According to r2SCAN meta-GGA, ZrHf2O (Cmmm) has a density of states within about 0.4 eV of the Fermi level of 0.439 states/eV per atom and a highest zone-centre vibration of the computed cell of 514.5 cm⁻¹. At the r2SCAN meta-GGA level, the scandium aluminum tantalum oxide ScAlTa2O8 (P2/m) shows a calculated smallest direct gap of 2.730 eV. At the r2SCAN meta-GGA level, intermetallic Pd5Ag3 (Cmmm) (+1.6% [010] uniaxial strain, lateral dimensions fixed) shows a mean distance to the nearest neighbour of 2.787 Å, a shortest distance from Ag to its first shell of neighbours of 2.782 Å and a longest distance from Ag to its first shell of neighbours of 2.872 Å. According to DFT (PBEsol), KSbTe2 (R-3m) has a bulk modulus of 29 GPa.